Formula	Symmetry	System	Theory	Result
Nb2SiC	P63/mmc	-	SCAN	density of states N(E) averaged over approximately E_F ± 0.4 eV 0.350 states/eV per atom
MgZnC2N4	R-3m	1/1 superlattice	DFT (PBEsol)	directionally averaged hole effective mass (harmonic mean) 1.278 m_0